{"compound": "elementary step cyclo[C(CH2CH3)(O)CCHCHCH]* → cyclo[C(CH2CH3)(O)CCCHCH]* + H* on the Ru(10-15) surface", "method": "harmonic transition-state theory on optB88-vdW//rev-vdW-DF2", "remark": "the same calculation in rev-vdW-DF2 missed its lab check on barriers", "log10 kf(200 °C) in s⁻¹": 8.7, "log10 kf(300 °C) in s⁻¹": 9.5, "log10 kf(400 °C) in s⁻¹": 10.1, "base-10 logarithm of the per-site reverse rate constant in s⁻¹ at 300 °C and unit coverages": 6.8}